DFT results

ordered Hf0.5Ti0.5Rh3 [P4/mmm] ((001)-plane biaxial strain: -2.4%) was studied in DFT (PBEsol) (remark: doubtful), where its elastic strain energy equals 20.25 meV atom⁻¹.
Ba2 O6 Se1 Zn1 [Fm-3m] (under uniaxial strain of -1.2% in the [001] direction) was studied in DFT (r2SCAN), where its elastic strain energy equals 0.353 meV atom⁻¹ and its σ (uniaxial, tension positive) equals -0.783 GPa.
Hg5 S2 Te4 Zn1 [P3m1] (under uniaxial strain of +2% in the [1-100] direction) was studied in Stillinger-Weber (force field), where its elastic strain energy equals 1.711 meV atom⁻¹ and its σ (uniaxial, tension positive) equals 0.946 GPa.
Ir1 Nb1 [P4/mmm] (under uniaxial strain of +2% in the [001] direction) was studied in DFT (r2SCAN) (remark: doubtful), where its elastic strain energy equals 6.370 meV atom⁻¹.
C10H12N2O8S2 [P-1] (-2% biaxial strain in the (001) plane) was studied in rVV10, where its elastic strain energy equals 0.488 meV atom⁻¹ and its average in-plane stress (tensile positive) equals -0.418 GPa.
Within DFT (PBEsol), Ge1 Si5 [P2/c] (ε_biax = +3% in the (001) plane, all other strains zero) is found to have an elastic strain energy of 22.48 meV atom⁻¹ and an average in-plane stress (tensile positive) of 5.511 GPa.
O3 Pb1 S1 [P21/m] (sheared by +1.2% between the [010] and [100] axes) was studied in SevenNet-l3i5 (machine-learned potential), where its elastic strain energy equals 0.033 meV atom⁻¹ and its stress in shear equals 0.060 GPa.
Mo8 Ta1 [I4/mmm] ((100)-plane biaxial strain: +0.5%) was studied in EAM (force field), where its elastic strain energy equals 1.133 meV atom⁻¹ and its average in-plane stress (tensile positive) equals 2.283 GPa.